r2SCAN meta-GGA predicts that monoclinic La₄IrO₇ (space group C2/m) (under uniaxial strain of -4.5% in the [010] direction) has an average volume per atom of 15.3 Å³ per atom.
HSE06 hybrid DFT predicts that tetragonal Zr₂PdAu₃ (space group P4mm) (remark: doubtful: it includes the strain energy of another functional's geometry) has a formation energy of -0.76 eV per atom.